First-principles data

We ran PBEsol on Ga2Al2N3Sb (space group Pm) and found that its cell volume per atom is 15.5 A^3/atom.